Simulation summary

clean Cu(111), reaction Ru(acac)2(CO)2 → Ru(acac)(CO)2* + acac* (Ru(acac)2(CO)2 = bis(acetylacetonato)dicarbonylruthenium), 1.48 nm² supercell, gas pressure 10 Pa by transition-state theory on rev-vdW-DF2//r²SCAN+rVV10 (remark: this method missed its lab check on sticking probabilities; a higher saddle may lie on the way; the adsorbed molecule has a nearly broken bond; the product can fall back, so it assumes a further step that takes 1 s) → base-10 logarithm of the per-site net rate in s⁻¹ at 150 °C, assuming no competing reactions 1.0, base-10 logarithm of the per-site net rate in s⁻¹ at 250 °C, assuming no competing reactions -1.9, base-10 logarithm of the per-site net rate in s⁻¹ at 350 °C, assuming no competing reactions -3.9, base-10 logarithm of the per-site net rate in s⁻¹ at 450 °C, assuming no competing reactions -5.2
NH2/NH-terminated amorphous Si3N4 (4.3 NH2/nm², 4.3 NH/nm²), reaction N-H* + Ru(EtCp)2 → N-Ru(EtCp)* + EtCpH (Ru(EtCp)2 = bis(ethylcyclopentadienyl)ruthenium) at a full inhibitor layer of 1,2-ethanedithiol (bound by ethanedithiol + NH2* → C2H5S2* + NH3; 3.4 per nm²), less one molecule per cell,, 1.16 nm² supercell, gas pressure 10 Pa by transition-state theory on optB88-vdW//r²SCAN+rVV10 (remark: not checked against measurements; a lower path may exist; an unconfirmed saddle; its edge-sharing tetrahedra may be unusually reactive; one patch of a glass that a learned potential made; the reference layer relaxed to a lower form; the separated products may be too high; the slab has a lower form; with estimated vibrations) → base-10 logarithm of the per-site net rate in s⁻¹ at 150 °C, assuming no competing reactions -21.8, base-10 logarithm of the per-site net rate in s⁻¹ at 250 °C, assuming no competing reactions -17.9, base-10 logarithm of the per-site net rate in s⁻¹ at 350 °C, assuming no competing reactions -15.2